Simulation summary

crystal & space group & method & result \\
\hline
La$_4$GeAsTe$_2$ & No. 10 & r²SCAN & bulk modulus 60 GPa \\
V$_4$CoNiO$_{12}$ & No. 5 & HSE06, on the structure from r2SCAN+U & electronic permittivity 4.09 \\
SnCaF$_6$ & No. 225 & HSE06 & computed least direct gap 8.09 eV; computed band gap with spin-orbit coupling 8.08 eV \\
Ga2GeSe & I-42d & DD-r2SCANH with spin-orbit coupling & excess of the least direct gap over the band gap by DD-r2SCANH 0.00 eV \\
(010) GaFe$_4$Mn surface & No. 2 & r²SCAN & work function 4.08 eV \\
NbHf$_3$C$_4$ & No. 166 & r²SCAN & bulk modulus 262 GPa \\
Al$_2$Ru$_3$Sc & No. 65 & r²SCAN & energy of formation -0.65 eV/atom \\
Ba3Ga4O9 & P-1 & PBE0 & volume 16.8 Å³/atom \\